Simulation summary

LaMg2I7 (C2/m) / derived from a calculation of effective masses (r2SCAN on HSE06+D3's structure, without spin-orbit coupling) / lightest in-plane electron effective mass (r2SCAN): 0.70 m_0 / largest-to-smallest conduction-band effective mass ratio in the layer plane from r2SCAN: 71.1
LaCdI5 (C2/m) / derived from a calculation of effective masses (r2SCAN on HSE06+D3's structure, without spin-orbit coupling) / lightest in-plane electron effective mass (r2SCAN): 0.76 m_0 / largest-to-smallest conduction-band effective mass ratio in the layer plane from r2SCAN: 7.5
La2GeI2 (P-3m1) / derived from a calculation of effective masses (r2SCAN on HSE06+D3's structure, without spin-orbit coupling) / lightest in-plane electron effective mass (r2SCAN): 0.28 m_0 / largest-to-smallest conduction-band effective mass ratio in the layer plane from r2SCAN: 1.0